Calculated properties

Task: estimate the DFT (LDA) result for a gold-for-magnesium substitution in SrMg2H6 (space group P4/mmm, No. 123) (1 in 8) (remark: doubtful: it includes the strain energy of another functional's geometry).
Answer: ΔE_sub 2.46 eV

Q: What does DFT-PBEsol give for a hafnium-for-niobium substitution (6-fold site) in LuAlNb2O8 (space group P1, No. 1) (1 in 6) (remark: doubtful: it relaxed to a cell whose proportions differ from the given one's by over 8%)?
A: The ΔE_sub is 0.57 eV.

Q: What does vdW-DF-C09 give for a cadmium-for-gold substitution in LaAuCu4 (space group F-43m, No. 216) (1 in 4) (remark: doubtful: it includes the strain energy of another functional's geometry)?
A: The ΔE_sub is 0.57 eV.

Task: estimate the r2SCAN+SOC result for a hafnium-for-titanium substitution in Ti3Se4 (space group P63/m, No. 176) (1 in 12) (remark: doubtful: it includes the strain energy of another functional's geometry).
Answer: ΔE_sub -0.03 eV

Task: estimate the DFT-HSE06 result for Ru substituting for V in A15 V3Pd (space group Pm-3n) (1 in 24).
Answer: ΔE_sub -0.46 eV

Q: What does DFT-PBEsol give for a platinum-for-copper substitution (next to 3 Ga and 6 La) in LaCuGa (space group P31m, No. 157) (1 in 18)?
A: The ΔE_sub is -1.88 eV.

Task: estimate the optB88-vdW result for an oxygen-for-aluminum substitution in TiSi2-type RuAl2 (1 in 16) (remark: doubtful: it includes the strain energy of another functional's geometry).
Answer: ΔE_sub 1.03 eV

Task: estimate the vdW-DF2 result for an arsenic-for-sulfur substitution (next to 3 Re) in Re3SnS4Te4 (space group R3m, No. 160) (1 in 16) (remark: doubtful: it includes the strain energy of another functional's geometry).
Answer: ΔE_sub 0.98 eV

Q: What does DFT-PBEsol give for a phosphorus-for-carbon substitution (site 3 of 3) in TaNb5C6 (space group P-3m1, No. 164) (1 in 24)?
A: The ΔE_sub is 1.18 eV.

Task: estimate the DFT-HSE06 result for a manganese-for-zirconium substitution (12-fold site) in Zr5Te4 (space group I4/m, No. 87) (1 in 15).
Answer: ΔE_sub 1.11 eV

Task: estimate the r2SCAN+SOC result for Bi substituting for Ti (site 2 of 2) in D024 TiPd3 (space group P63/mmc) (1 in 12) (remark: doubtful: it includes the strain energy of another functional's geometry).
Answer: ΔE_sub 2.20 eV

Q: What does DFT-r2SCAN give for Hf substituting for Ta (14-fold site) in Ta8V (space group I4/mmm) (1 in 24)?
A: The ΔE_sub is 0.35 eV.

Q: What does MACE-MPA-0 (machine-learned potential) give for a gallium-for-aluminum substitution in Ta2MoAlN2 (space group P4/nmm, No. 129) (1 in 8)?
A: The ΔE_sub is 0.82 eV.

Q: What does PBEsol+D3(BJ) give for a sulfur-for-arsenic substitution in K2SiAs2 (space group Ibam, No. 72) (1 in 12) (remark: doubtful: it includes the strain energy of another functional's geometry)?
A: The ΔE_sub is -0.61 eV.

Task: estimate the DFT-r2SCAN result for a titanium-for-antimony substitution in a sheet of Cu2Sb2S5 (1 in 8) (remark: doubtful: the cells may differ in a second way, such as a distortion that only some of them made, so their differences needn't come from the stated change).
Answer: ΔE_sub -4.05 eV

Q: What does DFT-HSE06 give for an aluminum-for-gallium substitution in V2GaC (space group P63/mmc, No. 194) (1 in 8)?
A: The ΔE_sub is 0.01 eV.